Cs2CuNbSe4 in #70, (1 0 0)-oriented surface, 4.3 Å film
functional: PBEsol
average nearest-neighbour interatomic distance: 2.652 angstrom
vertical distance between the film's topmost and bottommost nuclei: 3.947 angstrom
shortest interatomic distance: 2.282 angstrom

rutile VO2, (0 0 1)-oriented surface, 7.1 Å film
functional: PBE
average nearest-neighbour interatomic distance: 1.840 angstrom
vertical distance between the film's topmost and bottommost nuclei: 5.685 angstrom
shortest interatomic distance: 1.772 angstrom

B27-TiB, (0 0 1)-oriented surface, 4.5 Å film
functional: PBEsol
average nearest-neighbour interatomic distance: 1.960 angstrom
vertical distance between the film's topmost and bottommost nuclei: 3.317 angstrom
shortest interatomic distance: 1.747 angstrom

Sn in #225, (1 1 1)-oriented surface, 13.7 Å film
functional: PBEsol
average nearest-neighbour interatomic distance: 3.223 angstrom
vertical distance between the film's topmost and bottommost nuclei: 10.60 angstrom
shortest interatomic distance: 3.193 angstrom

SnSi2 in I4/mmm, (110) surface, 9.4 Å film
functional: PBEsol
average nearest-neighbour interatomic distance: 2.639 angstrom
vertical distance between the film's topmost and bottommost nuclei: 6.990 angstrom
shortest interatomic distance: 2.453 angstrom

Li2ZrMoO6 in #148, (11-20)-oriented surface, 5.1 Å film
functional: LDA
average nearest-neighbour interatomic distance: 1.807 angstrom
vertical distance between the film's topmost and bottommost nuclei: 6.094 angstrom
shortest interatomic distance: 1.724 angstrom

TaNbAsP in #44, (1 0 0)-oriented surface, 10.1 Å film
functional: PBEsol
average nearest-neighbour interatomic distance: 2.488 angstrom
vertical distance between the film's topmost and bottommost nuclei: 8.723 angstrom
shortest interatomic distance: 2.364 angstrom

PtTe2 in #164, (10-10)-oriented surface, 7.0 Å film
functional: PBEsol
average nearest-neighbour interatomic distance: 2.631 angstrom
vertical distance between the film's topmost and bottommost nuclei: 5.397 angstrom
shortest interatomic distance: 2.628 angstrom

HfO2 in #18, (0 1 0)-oriented surface, 10.3 Å film
functional: PBEsol
average nearest-neighbour interatomic distance: 2.007 angstrom
vertical distance between the film's topmost and bottommost nuclei: 9.848 angstrom
shortest interatomic distance: 1.919 angstrom

CdHgSe2 in Pmn21, (100) surface, 11.0 Å film
functional: PBE
average nearest-neighbour interatomic distance: 2.645 angstrom
vertical distance between the film's topmost and bottommost nuclei: 9.145 angstrom
shortest interatomic distance: 2.588 angstrom

TiMnGa2 in #47, (1 1 0)-oriented surface, 4.4 Å film
functional: PBEsol
average nearest-neighbour interatomic distance: 2.636 angstrom
vertical distance between the film's topmost and bottommost nuclei: 2.434 angstrom
shortest interatomic distance: 2.624 angstrom

FeB-type YNi, (0 1 0)-oriented surface, 8.1 Å film
functional: PBEsol
average nearest-neighbour interatomic distance: 2.541 angstrom
vertical distance between the film's topmost and bottommost nuclei: 5.985 angstrom
shortest interatomic distance: 2.342 angstrom

ordered Mg0.5Zn0.5O, (110)-oriented film, about 8 Å thick ({100} on the underlying cubic axes), with Ge for the outermost Zn
functional: PBEsol
average nearest-neighbour interatomic distance: 2.092 angstrom
separation of the outermost nuclei along the surface normal: 7.312 angstrom
nearest-neighbor distance between a substituted site and the rest of the film: 2.178 angstrom

ordered In0.5Ga0.5Te in #186, isolated sheet, 2 layers
functional: PBE+D3(BJ)
average nearest-neighbour interatomic distance: 2.691 angstrom
separation of the outermost nuclei along the surface normal: 13.92 angstrom
mean interlayer d-spacing: 8.591 angstrom

alpha-Pt2Si, (1 0 1)-oriented surface, 9.8 Å film
functional: PBEsol
average nearest-neighbour interatomic distance: 2.394 angstrom
vertical distance between the film's topmost and bottommost nuclei: 7.683 angstrom
shortest interatomic distance: 2.357 angstrom

CuAl5, (001)-oriented film, about 13 Å thick ({111} on the underlying cubic axes), with Mg for the outermost Al
functional: LDA
average nearest-neighbour interatomic distance: 2.631 angstrom
separation of the outermost nuclei along the surface normal: 12.11 angstrom
nearest-neighbor distance between a substituted site and the rest of the film: 2.879 angstrom